Calculated properties

YPtSi (space group Pnma) | r²SCAN | mismatch between the occupied parts of the Pt d band and the copper d band 0.73 eV